At the r²SCAN+rVV10 level, monoclinic P21/c ZrO2 co-doped with Sc (6.25%) and W (3.12%) on the cation sublattice (zero external stress, random alloy modelled by one Zr29Sc2WO64 SQS) shows a β angle of 99.2 ° and a unit-cell volume per cation site of 34.82 Å3. According to r²SCAN+rVV10, monoclinic (P21/c) ZrO2 with Sn on 6.25% of the cation sites (clamped to the polar phase's (001) plane at 0% biaxial strain, in its own lowest orientation, one quasi-random Zr30Sn2O64 cell) has a β angle of 98.4 °, a unit-cell volume per cation site of 34.78 Å3 and an average biaxial film stress σ_f (compressive negative) of -0.3 GPa. According to r²SCAN+rVV10, monoclinic (P21/c) ZrO2 with Pr on 12.5% of the cation sites and compensating vacancies on 3.12% of the O sites (stress-free, one quasi-random Zr28Pr4O62 cell) has a β angle of 98.4 ° and a unit-cell volume per cation site of 36.21 Å3. According to r²SCAN+rVV10, monoclinic HfO2, space group P21/c, doped with lutetium (6.25% of cation sites) and containing 1.56% compensating oxygen vacancies (on a (001) polar-phase template at -2% epitaxial strain, in its own energetically favored orientation, one Hf30Lu2O63 quasirandom configuration) has a β angle of 98.0 °, a unit-cell volume per cation site of 33.47 Å3 and an average biaxial film stress σ_f (compressive negative) of -9.9 GPa.